hydroxylated α-Al2O3(0001), with 15.3 bridging OH per nm², then modified (added HCl: 0.7 per nm²), recoil ejection of Cl from the surface, kick along the outward normal to the Cl atom, which has no covalent bonds to the surface and is outermost, 1.37 nm² cell at 0 K / r2SCAN meta-GGA / Cl-H distance at its nearest contact with the surface (before the kick) 1.76 Å / Bader charge of the kicked Cl (before the kick) -0.75 e